DFT results

[DFT-LDA] Y3InO [P63/mmc], La substituting for Y, 5.56% La: average DOS within approximately ±0.4 eV of the Fermi level = 0.830 states/eV per atom